compound; space group; functional; remark; mean distance from the Hf site to its 4 nearest neighbours [Å]
In2Hf2O7; #12; PBEsol; -; 1.964
W3HfSi5; #8; r2SCAN; -; 2.586
GeHf2N4; #6; PBE; -; 2.055
Hf3Si3N8; Pm; PBE; -; 2.034
HfSi2O6; #5; PBE; -; 1.950
HfZrSi2O8; #6; PBEsol; -; 2.003
HfSi2N4; Pm; PBE; -; 2.012
HfGeSi4N8; #6; PBEsol; -; 1.986
HfGePbO6; #3; PBEsol; -; 1.924
HfSn2N4; #6; PBE; -; 2.062
HfGeSi2O8; #5; r2SCAN; doubtful; 1.932
GeHf2O6; #5; PBE; -; 1.947
Y2HfSiO7; #8; r2SCAN; -; 1.959
HfGe3Si2N8; #6; PBE; -; 1.995
CaCuHfO4; #107; PBEsol; doubtful; 2.096
Cd2HfSiN4; #7; PBE; -; 2.044
hafnium silicate; #5; PBE; -; 1.943
Sc2HfSiO7; #8; PBE; -; 1.971